Simulation summary

decomposition of surface-bound SiCl$_{2}$OH to surface-bound SiCl$_{2}$ and OH on silicon-terminated tetragonal WSi$_{2}$(112) by harmonic transition-state theory on optB88-vdW//rev-vdW-DF2 (remark: the same calculation in rev-vdW-DF2 missed its lab check on barriers; no saddle, as the path falls straight to the products) -> log10(k$_{1}$/s⁻¹), forward step, T = 200 °C 13.0, log10(k$_{1}$/s⁻¹), forward step, T = 300 °C 13.0, log10(k$_{1}$/s⁻¹), forward step, T = 400 °C 13.0, base-10 logarithm of the per-site reverse rate constant in s⁻¹ at 300 °C and unit coverages 10.7
splitting of adsorbed O$_{2}$ into 2 adsorbed oxygen atoms on the ruthenium (0001) surface carrying 2.9 C$_{2}$H$_{5}$ species per square nanometer, surface cell area 1.02 nm² by harmonic transition-state theory on r2SCAN+rVV10//rev-vdW-DF2 (remark: the same calculation in rev-vdW-DF2 missed its lab check on clean surfaces' barriers; an adsorbed state may be short-lived; it may split as it lands; the layer rearranges into a higher form than its reference, and a lower one may exist; the search may have missed a lower arrangement of the layer; no saddle, as the path falls straight to the products) -> log10(k$_{1}$/s⁻¹), forward step, T = 200 °C 10.2, log10(k$_{1}$/s⁻¹), forward step, T = 300 °C 10.8, log10(k$_{1}$/s⁻¹), forward step, T = 400 °C 11.2
the reaction COOH* → CO* + OH* on Si-terminated hexagonal MoSi2(10-11) by harmonic transition-state theory on rev-vdW-DF2 (remark: this method missed its lab check on barriers; the surface itself rearranges) -> log10(k$_{1}$/s⁻¹), forward step, T = 200 °C 3.9, log10(k$_{1}$/s⁻¹), forward step, T = 300 °C 5.6, log10(k$_{1}$/s⁻¹), forward step, T = 400 °C 6.7
CHOH* dissociation into CH* and OH* on Mo(110) by harmonic transition-state theory on optB88-vdW//rev-vdW-DF2 (remark: the same calculation in rev-vdW-DF2 missed its lab check on barriers) -> log10(k$_{1}$/s⁻¹), forward step, T = 200 °C 11.9, log10(k$_{1}$/s⁻¹), forward step, T = 300 °C 12.2, log10(k$_{1}$/s⁻¹), forward step, T = 400 °C 12.4, base-10 logarithm of the per-site reverse rate constant in s⁻¹ at 300 °C and unit coverages -8.0
AlCl₃(ads) → AlCl₂(ads) + Cl(ads) on the Rh(111) surface by harmonic transition-state theory on RPBE//rev-vdW-DF2 -> log10(k$_{1}$/s⁻¹), forward step, T = 200 °C 10.9, log10(k$_{1}$/s⁻¹), forward step, T = 300 °C 11.2, log10(k$_{1}$/s⁻¹), forward step, T = 400 °C 11.4, base-10 logarithm of the per-site reverse rate constant in s⁻¹ at 300 °C and unit coverages 10.0, log10 of the probability of reaction per surface impingement from the gas at 300 °C 0.0
the reaction CFC(O)CCO* → CFCO* + CCO* on Cu(111) by harmonic transition-state theory on r2SCAN+rVV10//rev-vdW-DF2 (remark: the same calculation in rev-vdW-DF2 missed its lab check on barriers) -> log10(k$_{1}$/s⁻¹), forward step, T = 200 °C 7.4, log10(k$_{1}$/s⁻¹), forward step, T = 300 °C 8.4, log10(k$_{1}$/s⁻¹), forward step, T = 400 °C 9.2, base-10 logarithm of the per-site reverse rate constant in s⁻¹ at 300 °C and unit coverages 7.0
hydrogen atom transfer from adsorbed 1,3-cyclohexadiene to the Co(0001) surface to leave the adsorbed CCHCH$_{2}$CH$_{2}$CHCH ring, chd: 1,3-cyclohexadiene by harmonic transition-state theory on RPBE//rev-vdW-DF2 -> log10(k$_{1}$/s⁻¹), forward step, T = 200 °C 7.3, log10(k$_{1}$/s⁻¹), forward step, T = 300 °C 8.4, log10(k$_{1}$/s⁻¹), forward step, T = 400 °C 9.1, base-10 logarithm of the per-site reverse rate constant in s⁻¹ at 300 °C and unit coverages 9.3, log10 of the probability of reaction per surface impingement from the gas at 300 °C -9.6
formation of surface-bound Ti(CH$_{3}$CH(CH$_{3}$)O)2 and CH$_{3}$CH(CH$_{3}$)O fragments from adsorbed Ti(CH$_{3}$CH(CH$_{3}$)O)3 on the (110) face of Al$_{3}$Ti terminated by Al atoms by harmonic transition-state theory on RPBE//rev-vdW-DF2 -> log10(k$_{1}$/s⁻¹), forward step, T = 200 °C 1.4, log10(k$_{1}$/s⁻¹), forward step, T = 300 °C 3.2, log10(k$_{1}$/s⁻¹), forward step, T = 400 °C 4.6, base-10 logarithm of the per-site reverse rate constant in s⁻¹ at 300 °C and unit coverages 6.4
decomposition of chemisorbed or physisorbed AlI$_{3}$ to surface-bound AlI$_{2}$ and I on Al/Ir-terminated IrAl(110) by harmonic transition-state theory on optB88-vdW//rev-vdW-DF2 (remark: the same calculation in rev-vdW-DF2 missed its lab check on barriers; it probably has a faster way to split) -> log10(k$_{1}$/s⁻¹), forward step, T = 200 °C 11.8, log10(k$_{1}$/s⁻¹), forward step, T = 300 °C 11.9, log10(k$_{1}$/s⁻¹), forward step, T = 400 °C 12.0, base-10 logarithm of the per-site reverse rate constant in s⁻¹ at 300 °C and unit coverages 12.1, log10 of the probability of reaction per surface impingement from the gas at 300 °C 0.0
reaction cyclo[C(CH3)CH2CH2CHCH]* → MeCpH* + H* on Ir(211), MeCpH: 1-methylcyclopentadiene by harmonic transition-state theory on RPBE//rev-vdW-DF2 -> log10(k$_{1}$/s⁻¹), forward step, T = 200 °C 9.9, log10(k$_{1}$/s⁻¹), forward step, T = 300 °C 10.4, log10(k$_{1}$/s⁻¹), forward step, T = 400 °C 10.7, base-10 logarithm of the per-site reverse rate constant in s⁻¹ at 300 °C and unit coverages 4.7
elementary step CH$_{3}$O* + * → HCHO* + H* on NiSi$_{2}$(111) with Si termination by harmonic transition-state theory on optB88-vdW//rev-vdW-DF2 (remark: the same calculation in rev-vdW-DF2 missed its lab check on barriers; the barrier may be too low, as DFT didn't follow the whole path) -> log10(k$_{1}$/s⁻¹), forward step, T = 200 °C -5.3, log10(k$_{1}$/s⁻¹), forward step, T = 300 °C -2.2, log10(k$_{1}$/s⁻¹), forward step, T = 400 °C 0.0, base-10 logarithm of the per-site reverse rate constant in s⁻¹ at 300 °C and unit coverages 3.9
hydrogen transfer from adsorbed SiH$_{2}$OCH(CH$_{2}$N(CH$_{3}$)$_{2}$)(CH$_{3}$) to the Ni-terminated δ-Ni$_{2}$Si(100) surface (b < a < c cell) leaving adsorbed SiHOCH(CH$_{2}$N(CH$_{3}$)$_{2}$)(CH$_{3}$) by harmonic transition-state theory on rev-vdW-DF2 (remark: this method missed its lab check on barriers) -> log10(k$_{1}$/s⁻¹), forward step, T = 200 °C 10.3, log10(k$_{1}$/s⁻¹), forward step, T = 300 °C 10.8, log10(k$_{1}$/s⁻¹), forward step, T = 400 °C 11.1, base-10 logarithm of the per-site reverse rate constant in s⁻¹ at 300 °C and unit coverages 12.8
decomposition of surface-bound CH$_{2}$NC to CH$_{2}$* and CN* on Ru/Si-terminated CsCl-type RuSi (110) by harmonic transition-state theory on r2SCAN+rVV10//rev-vdW-DF2 (remark: the same calculation in rev-vdW-DF2 missed its lab check on barriers) -> log10(k$_{1}$/s⁻¹), forward step, T = 200 °C 3.5, log10(k$_{1}$/s⁻¹), forward step, T = 300 °C 5.2, log10(k$_{1}$/s⁻¹), forward step, T = 400 °C 6.5, base-10 logarithm of the per-site reverse rate constant in s⁻¹ at 300 °C and unit coverages 5.6
the reaction Al(hfac)(CH3)2* → Al(hfac)(CH3)* + CH3* on Al-terminated θ-CuAl2(001), hfac: hexafluoroacetylacetonate by harmonic transition-state theory on RPBE//rev-vdW-DF2 (remark: the barrier may be too low, as DFT didn't follow the whole path) -> log10(k$_{1}$/s⁻¹), forward step, T = 200 °C 5.5, log10(k$_{1}$/s⁻¹), forward step, T = 300 °C 6.8, log10(k$_{1}$/s⁻¹), forward step, T = 400 °C 7.6, base-10 logarithm of the per-site reverse rate constant in s⁻¹ at 300 °C and unit coverages 2.3, log10 of the probability of reaction per surface impingement from the gas at 300 °C -8.4
reaction dmap* → CH3N(CH2)CH2CH(CH3)O* + H* on Ni(111), dmap: 1-dimethylamino-2-propoxide by harmonic transition-state theory on rev-vdW-DF2 (remark: this method missed its lab check on barriers) -> log10(k$_{1}$/s⁻¹), forward step, T = 200 °C 5.1, log10(k$_{1}$/s⁻¹), forward step, T = 300 °C 6.4, log10(k$_{1}$/s⁻¹), forward step, T = 400 °C 7.4, base-10 logarithm of the per-site reverse rate constant in s⁻¹ at 300 °C and unit coverages 5.8
CH$_{3}$CH* dissociation into CH$_{3}$* and CH* on W(110) by harmonic transition-state theory on r2SCAN+rVV10//rev-vdW-DF2 (remark: the same calculation in rev-vdW-DF2 missed its lab check on barriers) -> log10(k$_{1}$/s⁻¹), forward step, T = 200 °C 4.0, log10(k$_{1}$/s⁻¹), forward step, T = 300 °C 5.7, log10(k$_{1}$/s⁻¹), forward step, T = 400 °C 6.9, base-10 logarithm of the per-site reverse rate constant in s⁻¹ at 300 °C and unit coverages -6.0
reaction Al(CH3CH(CH2)CH3)3I* + TiI3* → Al(CH3CH(CH2)CH3)2I* + Ti(CH3CH(CH2)CH3)I3* on Al-terminated γ-TiAl(110) by harmonic transition-state theory on rev-vdW-DF2 (remark: this method missed its lab check on barriers) -> log10 of the site-normalized forward rate constant in s⁻¹ at unit coverages, 200 °C -0.4, log10 of the site-normalized forward rate constant in s⁻¹ at unit coverages, 300 °C 1.8, log10 of the site-normalized forward rate constant in s⁻¹ at unit coverages, 400 °C 3.2, base-10 logarithm of the per-site reverse rate constant in s⁻¹ at 300 °C and unit coverages 0.2
CHNH* dissociation to CH* + NH* on RuAl(100)-Al by harmonic transition-state theory on optB88-vdW//rev-vdW-DF2 (remark: the same calculation in rev-vdW-DF2 missed its lab check on barriers) -> log10(k$_{1}$/s⁻¹), forward step, T = 200 °C 0.6, log10(k$_{1}$/s⁻¹), forward step, T = 300 °C 2.8, log10(k$_{1}$/s⁻¹), forward step, T = 400 °C 4.4, base-10 logarithm of the per-site reverse rate constant in s⁻¹ at 300 °C and unit coverages 5.6
surface reaction CH$_{2}$OH_ads → CHOH_ads + H_ads on NiSi(010) terminated by both Ni and Si atoms (axis convention b < a < c) by harmonic transition-state theory on r2SCAN+rVV10//rev-vdW-DF2 (remark: the same calculation in rev-vdW-DF2 missed its lab check on barriers) -> log10(k$_{1}$/s⁻¹), forward step, T = 200 °C 0.3, log10(k$_{1}$/s⁻¹), forward step, T = 300 °C 2.7, log10(k$_{1}$/s⁻¹), forward step, T = 400 °C 4.4, base-10 logarithm of the per-site reverse rate constant in s⁻¹ at 300 °C and unit coverages 3.4
the reaction Ir(CH2CHCH2)* → Ir(CH2CCH2)* + H* on Si-terminated IrSi(011) (axes b < a < c) by harmonic transition-state theory on RPBE//rev-vdW-DF2 (remark: the barrier may be too low, as DFT didn't follow the whole path) -> log10(k$_{1}$/s⁻¹), forward step, T = 200 °C -1.6, log10(k$_{1}$/s⁻¹), forward step, T = 300 °C 0.8, log10(k$_{1}$/s⁻¹), forward step, T = 400 °C 2.6, base-10 logarithm of the per-site reverse rate constant in s⁻¹ at 300 °C and unit coverages 9.6
bond scission of adsorbed Si$_{3}$H$_{8}$ that gives SiH$_{3}$SiH$_{2}$* and SiH$_{3}$* on Si-terminated C54-type TiSi$_{2}$(111) by harmonic transition-state theory on optB88-vdW//rev-vdW-DF2 (remark: the same calculation in rev-vdW-DF2 missed its lab check on barriers; an earlier saddle may be higher; it probably has a faster way to split) -> log10(k$_{1}$/s⁻¹), forward step, T = 200 °C 9.1, log10(k$_{1}$/s⁻¹), forward step, T = 300 °C 9.7, log10(k$_{1}$/s⁻¹), forward step, T = 400 °C 10.1, base-10 logarithm of the per-site reverse rate constant in s⁻¹ at 300 °C and unit coverages 6.8, log10 of the probability of reaction per surface impingement from the gas at 300 °C -2.3
Langmuir–Hinshelwood reaction between Mo(NH$_{2}$)I* and H* giving Mo(NH$_{2}$)* and HI* on Mo/N-terminated beta-Mo$_{2}$N(001) by harmonic transition-state theory on rev-vdW-DF2 (remark: this method missed its lab check on barriers; the program warned about an electronic state; a much lower path may exist; no saddle, and the path may rise further) -> log10 of the site-normalized forward rate constant in s⁻¹ at unit coverages, 200 °C -24.2, log10 of the site-normalized forward rate constant in s⁻¹ at unit coverages, 300 °C -17.8, log10 of the site-normalized forward rate constant in s⁻¹ at unit coverages, 400 °C -13.3, base-10 logarithm of the per-site reverse rate constant in s⁻¹ at 300 °C and unit coverages 3.5
Ta(C$_{2}$H$_{4}$)(CH$_{3}$)$_{3}$Cl* dissociation to Ta(CH$_{3}$)$_{3}$Cl* + C$_{2}$H$_{4}$* on Al$_{3}$Ta(110)-Al by harmonic transition-state theory on r2SCAN+rVV10//rev-vdW-DF2 (remark: the same calculation in rev-vdW-DF2 missed its lab check on barriers; a lower path, on which other bonds change too, may exist) -> log10(k$_{1}$/s⁻¹), forward step, T = 200 °C -2.6, log10(k$_{1}$/s⁻¹), forward step, T = 300 °C 0.5, log10(k$_{1}$/s⁻¹), forward step, T = 400 °C 2.7, base-10 logarithm of the per-site reverse rate constant in s⁻¹ at 300 °C and unit coverages -4.3
elementary step MoOCl* + * → MoCl* + O* on Mo$_{5}$Si$_{3}$(110) with Si termination by harmonic transition-state theory on optB88-vdW//rev-vdW-DF2 (remark: the same calculation in rev-vdW-DF2 missed its lab check on barriers; the saddle has no imaginary mode on a rigid slab) -> log10(k$_{1}$/s⁻¹), forward step, T = 200 °C 11.4, log10(k$_{1}$/s⁻¹), forward step, T = 300 °C 11.7, log10(k$_{1}$/s⁻¹), forward step, T = 400 °C 12.0, base-10 logarithm of the per-site reverse rate constant in s⁻¹ at 300 °C and unit coverages 8.6